First-principles data

According to RPBE//rev-vdW-DF2, the reaction Ru(EtCp)(dmpd)* + H* → Ru(EtCp)* + Hdmpd* on Ru(0001) precovered with 5.0 H per nm² (1.59 nm² cell, Hdmpd: 2,4-dimethyl-1,3-pentadiene, dmpd: 2,4-dimethylpentadienyl) (remark: the barrier may be too high, as the path starts above the reactants' lowest state; the search may have missed a lower arrangement of the layer; the barrier may be too low, as DFT didn't follow the whole path; DFT didn't follow the whole path) has an activation energy relative to the separately adsorbed reactants of 1.65 eV. According to scalar-relativistic r²SCAN, an isolated pair of neutral Ru and Sn atoms (lowest electronic state found, the interaction energy over the bare nuclei's repulsion) (remark: not checked against measurements) has a Coulomb screening function at an internuclear distance of 1.4 Å of 0.00192, a Coulomb screening function at an internuclear distance of 1.5 Å of 0.00130, a Coulomb screening function at an internuclear distance of 1.6 Å of 0.000858, a Coulomb screening function at an internuclear distance of 1.8 Å of 0.000269, a Coulomb screening function at an internuclear distance of 2 Å of -2.91e-05 and a Coulomb screening function at an internuclear distance of 2.2 Å of -0.000166. According to rev-vdW-DF2, a coherent epitaxial Rh layer on the clean WC(0001) surface with W as the outermost substrate layer (remark: the same calculation in r2SCAN+rVV10 missed its lab check on wetting) has a per-atom energy of deposited monolayer 1 relative to the unstrained bulk metal (negative if the film wets the substrate) of -0.96 eV, a formation energy per atom of monolayer 2 relative to the unstrained bulk metal of 0.55 eV, a formation energy per atom of monolayer 3 relative to the unstrained bulk metal of 0.21 eV, a change in surface free energy from the first ML at 0 K, with the metal chemical potential set to the bulk metal of -2.10 J m⁻² and an E_b(1 ML) = (E_slab + N E_atom − E_ML/slab)/N of 7.07 eV. At the r²SCAN on HSE06 geometries level, the (N_i + Al_Ga) complex in wurtzite GaN in P6_3mc, no. 186 (charge +2, spin 1/2, about C1 symmetry, nucleus: Ga with 4 N at 1.94 to 1.96 Å, 3.95 Å from the atom with the most spin) shows a C_Q(⁶⁹Ga) of 5.99 MHz and an integrated spin magnetization in the atom's Voronoi volume of -0.001 electrons. At the optB88-vdW//rev-vdW-DF2 level, the reaction Si2H6* → SiH3SiH2* + H* on Si-terminated Mo5Si3(110) (remark: the same calculation in rev-vdW-DF2 missed its lab check; it probably has a faster way to split; no saddle, as the path falls straight to the products; a reactant or product has no intact minimum) shows a peak energy of the proposed reaction pathway with respect to the gaseous reactant of -1.25 eV. At the rev-vdW-DF2 level, the surface reaction CH2CH_ads → C2H2_ads + H_ads on single-crystal Rh(111) shows a C-H bond length in the transition state (breaking bond) of 1.50 Å, an abs(ν_imag) at the TS, rigid slab of 757 cm-1, a net charge on the adsorbate at the saddle point (Bader partitioning) of -0.25 e and a ZPE correction to E_a,fwd of -0.10 eV. At the G₀W₀@r²SCAN + r²SCAN relaxation energies level, the point defect Cl_i in m-ZrO2 (remark: a lower state may be missing; a charge may not be stable; the host's gap may be too narrow; not converged with the cell's size; not checked against measurements) shows a donor level (0/+) above E_v of 2.02 eV and an acceptor level (−/0) above E_v of 1.73 eV. According to r2SCAN, polar orthorhombic (Pca21) Hf0.5Zr0.5O2 with Y on 6.25% of the cation sites and compensating vacancies on 1.56% of the O sites (single-domain (111) epitaxial film at 0% in-plane biaxial strain, single Hf15Zr15Y2O63 SQS, 1 ∥ long axis, 3 ∥ polarization defined relative to the fluorite phase) (remark: not checked against measurements) has an elastic stiffness coefficient c11 (Voigt notation) of 355 GPa, an elastic stiffness coefficient c22 (Voigt notation) of 386 GPa, an elastic stiffness coefficient c33 (Voigt notation) of 385 GPa, an elastic stiffness coefficient c23 (Voigt notation) of 127 GPa, an elastic stiffness coefficient c13 (Voigt notation) of 108 GPa and an elastic stiffness coefficient c12 (Voigt notation) of 140 GPa. At the r2SCAN level, a substrate-free layer, 1.09 nm thick, parallel to the (110) plane of Ir in Fm-3m, no. 225 (8 atomic planes, ordered array of 9.5 O adatoms per nm² on the upper surface, at 300 K, current flow in the [1-10] direction) (remark: not checked against measurements; for the clean film: a lower magnetic state may have been missed; for the clean film: magnetic here, unlike the bulk, perhaps spuriously; for the clean film: functionals differ widely on its moments) shows a ballistic conductance relative to the clean film along the same crystal direction of 0.909. At the r²SCAN + Landauer transport level, nickel at a Σ5 coincidence-site-lattice symmetric tilt boundary in fcc Cu, (310) plane and [001] tilt axis (substitutional (Cu replaced), solute loading 1.24 atoms per nm²) (remark: this method missed its lab check on pure metals' clean boundaries; the solute hardly binds there; the solute's site lies off the boundary plane) shows an excess specific resistance relative to the clean boundary of 0.017 fΩ m², a specific resistance of 0.170 fΩ m², a mean electron reflectance of 16.3 % and a specific Landauer conductance (per unit area) of 0.9576 ×10¹⁵ S/m². According to r²SCAN+rVV10, the reaction Si-O + NH3 → Si-NH2 + H-O of one molecule with one Si-O bond in amorphous SiO2 with one OH group per six Si atoms (Si36O75H6 model) (for one representative 1.61 Å Si–O bond, attacked Si coordinated by 4 O, leaving O by 2 Si, Si–O–Si angle 134°) (remark: not checked against measurements; the glass is a bond-switching model) has an E(pre-reaction complex) − E(empty glass) − E(free molecule) of -0.42 eV. At the PBEsol ΔSCF on r²SCAN geometries level, an O atom (bonded to 3 Al at 1.76 to 1.87 Å; 2.7 Å from the defect's centre; 3.7 Å into the amorphous Al2O3 from the electrode's outer plane) at an O vacancy (1.2 Å outside the electrode's outer plane) in a stack of amorphous Al2O3 between Mo(110) electrodes with 6.2 more O per nm² (remark: atoms' shifts narrowly missed their lab check; one small model of the interface; the stack has a lower, rebuilt form) shows an O 1s core-level shift relative to the same atom in the defect-free structure of 0.03 eV, an O 1s initial-state shift referenced to the same atom without the defect of 0.19 eV and a screening part of the defect-induced O 1s core-level shift (same atom, with vs. without the defect) of -0.16 eV. According to r²SCAN-D4//ωB97X-D3(BJ), the vapor-phase conversion of Co(CH2CHCH2)(CO)3 and Zn(C2H5)2 into Co(C2H5)(CO)3 and Zn(CH2CHCH2)(C2H5) by exchange of ligands (remark: not checked against measurements) has a ΔH of reaction at 298 K of 82.6 kJ mol⁻¹. At the ωB97M-V/C-PCM//B3LYP-D4 level, the Si-N bond-breaking reaction in wet etching of silicon nitride by aqueous F⁻ (cluster model SiF3-NHSiH3) (plus 3 explicit H2O, etchant conc. 1 M, proceeding associatively) (remark: this method missed its lab check; in ωB97M-V/SMD it lies below a neighboring minimum, so is no barrier from that side; the vibrations don't confirm a saddle) shows a G(TS1) − G(separated reactants) for Si–F formation at 25 °C of 23.9 kJ mol⁻¹. At the DD-r²SCAN level, Bi on Si's site in beta-Si3N4 in P63/m (in its lowest form at each charge) (remark: not checked against measurements) shows an Ω_rel for q = -1 with E_F at the valence-band maximum of 10.6 Å³, a relaxation volume (charge state -1, electron reservoir at the CBM) of 8.4 Å³, a gradient of formation energy against tensile biaxial strain, (001) plane, charge -1, p-type limit (E_F at VBM) of -405 meV/%, a lowest slope of formation energy vs. tensile strain among defect orientations, uniaxial stress along [100], charge -1, Fermi level at the valence band maximum of -298 meV/% and a max ∂E_form/∂ε for [100] uniaxial stress, tension positive, maximum taken over orientations, charge state q = -1, ε_F = VBM of 42 meV/%. At the HSE06 on r²SCAN geometries level, an O atom (bonded to 1 In, 1 Ga and 2 Zn at 1.86 to 2.24 Å) in a-InGaZnO (In:Ga:Zn = 4:2:3) (non-defective cell, melt-quench realization 2) (remark: such values missed their lab check; a learned potential made the glass) shows a ¹⁷O quadrupolar coupling constant C_Q of 3.80 MHz. At the transition-state theory on optB88-vdW//r²SCAN+rVV10 level, the reaction MoOCl4 → MoOCl4* (with its Mo=O added across a bond of the surface's Si, which opens) on dried a-SiO2 with strained, exposed Si sites and 1.4 free OH/nm² (1.45 nm² surface unit cell, gas-phase pressure of 10 Pa) (remark: r2SCAN+rVV10 missed its lab check on sticking probabilities; one patch of a glass that a learned potential made; the product can fall back, so it assumes a further step that takes 1 s; the slab has a lower form; with estimated vibrations) shows a base-10 logarithm of the per-site net rate in s⁻¹ at 150 °C, assuming no competing reactions of 3.5, a base-10 logarithm of the per-site net rate in s⁻¹ at 250 °C, assuming no competing reactions of 1.1, a base-10 logarithm of the per-site net rate in s⁻¹ at 350 °C, assuming no competing reactions of -1.3 and a base-10 logarithm of the per-site net rate in s⁻¹ at 450 °C, assuming no competing reactions of -3.0. According to r2SCAN, tetragonal (P42/nmc) Hf0.5Zr0.5O2 with Ga on 6.25% of the cation sites and compensating vacancies on 1.56% of the O sites (clamped to the polar phase's (111) plane at +2% biaxial strain, in its own lowest orientation, one quasi-random Hf15Zr15Ga2O63 cell) (remark: the same calculation in r2SCAN+rVV10 missed its lab check; the tetragonal cell is distorted, and is tetragonal only on average) has a one third of the trace of the static dielectric tensor at fixed strain of 46.6, a clamped static out-of-plane κ for a fourfold axis about 55° to the film normal of 40.7, a smallest principal static relative permittivity, strain-clamped of 18.4, an intermediate principal value of the clamped static dielectric tensor of 43.1 and a largest principal low-frequency dielectric constant, clamped (fixed strain) of 78.2. At the HSE06 on r²SCAN geometries level, an In atom (neighbours O at 2.02, 2.06, 2.06 and 2.11 Å; nearest metal Zn at 3.26 Å; 4.72 Å from the defect) at an O vacancy holding one H (charge 0; as H on metal; the missing O was bonded to 2 In and 1 Ga; nearest metals Ga at 1.8 Å, In at 2.2 Å, In at 2.4 Å, Ga at 3.3 Å and Zn at 3.3 Å) in reduced-density amorphous InGaZnO4 (ρ = 4.75 g cm⁻³) (remark: a learned potential made the glass; it may ionize in a larger cell; this form is never the stable one in HSE06) shows a spin-up minus spin-down s-electron count in the atomic PAW sphere of 0.008 electrons, an atomic p spin population (PAW sphere) of 0.003 electrons and a d contribution to the atomic spin moment inside the PAW sphere of 0.001 electrons. At the PBEsol level, B at the coincidence interface of Mo(110) with Ta-terminated WC-type TaN(0001) (one solute atom per 1.05 nm², matched at 15:14 surface cells, rotated by 0.4°, TaN strained by 1.4% and -0.7%) (remark: the same calculation in r2SCAN missed its lab check; an idealized interface, with no sites tried inside the TaN) shows a ΔW_sep per solute atom (Rice-Wang), solute on the TaN fracture surface, negative for embrittlement of 0.42 eV. According to r²SCAN+rVV10//rev-vdW-DF2, the reaction CH3CH2CHC* → CH3CHCHC* + H* on Al/Ir-terminated IrAl(110) (remark: not checked against measurements) has a reaction energy with each species adsorbed separately of -0.05 eV. According to PBE0-D3(BJ)//ωB97X-D3(BJ), the gas-phase dissociation AuMe(PF3) → AuMe + PF3 (remark: not checked against measurements) has a bond strength (BDE, 0 K) of 1.52 eV. At the HSE06 level, holes self-trapped as a peroxide in the +2 charge state in amorphous indium zinc oxide (In:Zn atomic ratio 1:3) (on atoms within a few Å of an O site at the top of the valence band, originally bonded to Zn at 1.96 Å, Zn at 2.03 Å, In at 2.17 Å, In at 2.18 Å) (remark: a learned potential made the glass; not checked against measurements, and a related check on crystals missed; one site in one model) shows a transition level (0/2+) below E_c of 1.25 eV and a transition level (0/2+) above E_v of 0.83 eV. According to rev-vdW-DF2, the surface reaction CH2CO_ads → CHCO_ads + H_ads on single-crystal W(110) has a C-H bond length in the transition state (breaking bond) of 1.42 Å, an abs(ν_imag) at the TS, rigid slab of 693 cm-1, a net charge on the adsorbate at the saddle point (Bader partitioning) of -1.46 e and a ZPE correction to E_a,fwd of -0.15 eV. According to rev-vdW-DF2, solid Zn(C8H11N2)(Et) (C8H11N2 has SMILES CC(C)N=Cc1ccc[n-]1) (molecular crystal, SG P21/c, 4 f.u./primitive cell) has a ρ of 1.422 g/cc and a length of the unique-axis lattice vector of 8.115 Å. At the ωB97M-V/SMD//B3LYP-D4 level, Ga-As bond breaking by H3PO4(aq) in GaAs modeled as a Ga(OH)2(H2O)-AsH2 cluster (pathway with the entering group first bound to the metal, at 1 M etchant with 2 more explicit waters) (remark: this method missed its lab check; includes the metal's uptake of water; the metal may hold too few waters) shows an electronic energy of the reactant complex relative to the isolated reactants of -91.8 kJ mol⁻¹, an electronic energy of the Ga–O bond-forming first transition state with respect to the separated reactants of -65.8 kJ mol⁻¹, a ΔE_el(INT1, bond intact, new non-aqua ligand on the metal) vs. separated reactants of -108.2 kJ mol⁻¹, an electronic energy of TS2 (2 H transfers) relative to the separated reactants of -22.5 kJ mol⁻¹, an electronic energy ΔE of intermediate 2 measured from the isolated reactants, with the bond retained and a new non-aqua ligand on the metal of -72.9 kJ mol⁻¹ and an electronic energy of TS3 (Ga-As bond cleavage) relative to the separated reactants of -71.9 kJ mol⁻¹. At the r²SCAN ΔSCF on r²SCAN+rVV10 geometries level, an O atom (bonded to N, and to Hf of the surface) of intact adsorbed N2O on bare, unpassivated (-111) surface of the monoclinic polymorph of HfO2 (surface coverage 0.76 nm⁻²) (remark: its lab check passed, but had no case like this; less sure, as electrons probably drifted into a level that the hole pulls down) shows an O 1s BE (vs. E_vac of the adsorbate-free surface, one-point calibration to experiment) of 541.15 eV, an O 1s binding energy shift relative to the substrate peak of 5.67 eV and a relaxation contribution to the O 1s chemical shift with respect to the substrate peak of 1.87 eV. At the rev-vdW-DF2 level, SiHF3/C54-TiSi2(131) (Si/Ti-terminated, axis convention a < b < c) (remark: some starts fell apart, so it may be short-lived) shows a shortest adsorbate-to-substrate F–Ti bond distance of 1.96 Å, a minimum Si-Si bond length between adsorbate and surface of 2.44 Å, a shortest adsorbate-to-substrate Si–Ti bond distance of 3.02 Å, a r_max(F–Si), adsorbate-internal bonds of 1.92 Å and an intra-adsorbate Si–H bond length of 1.48 Å. According to r²SCAN-D4//PBE0-D3(BJ), the gas-phase reaction Ni(CO)3(NCMe) → Ni(CO)3 + MeCN (NCMe: acetonitrile) (remark: this method missed its lab check) has a BDE_298 of 80.0 kJ mol⁻¹. At the RPBE//r²SCAN+rVV10 level, the reaction SiHCl3(g) → SiCl3* + H* (dissociative adsorption; SiCl3 goes to the C atom and H to the Si atom) at an atom of a step's edge and the lower terrace's nearest (bare C and bare Si) on stepped (0001) surface of 4H-SiC (bilayer step height), all other surface sites capped by H (2.62 nm² surface cell) (remark: r2SCAN+rVV10 missed its lab check on barriers) shows an E_a (relative to the adsorbed state) of 0.51 eV, a transition state energy with respect to the isolated reactants of 0.72 eV, a reverse activation energy of 2.05 eV and an overall energy barrier (largest rise from any state to a later one) of 0.72 eV. At the PBEsol ΔSCF on HSE06 geometries level, an O atom (bonded to 2 Si at 1.61 to 1.67 Å with an angle of 137°; 3.3 Å from the defect's centre; 0.4 Å into the amorphous SiO2 from the interface) at a Si dangling bond (backed by three Si, a centre of the Pb family) (charge -1; 0.6 Å into the Si from the interface) in a stack of SiO2 on Si(110) (remark: atoms' shifts narrowly missed their lab check; one small model of the interface) shows an O 1s core-level shift relative to the same atom in the defect-free structure of -0.49 eV, an O 1s initial-state shift referenced to the same atom without the defect of -0.47 eV and a screening part of the defect-induced O 1s core-level shift (same atom, with vs. without the defect) of -0.02 eV. At the HSE06 level, an O vacancy near the interface of Hf0.5Zr0.5O2/SiO2 on Si(001) (3.7 Å into the amorphous Hf0.5Zr0.5O2 from interface 3, the second interface of SiO2 with Hf0.5Zr0.5O2, at a site bonded to 2 Hf + 1 Zr) (remark: one site in one model; this method missed its lab check) shows an isotropic Hf-177 hyperfine coupling constant of the atom with the largest spin density, charge state +1 of 414.2 MHz.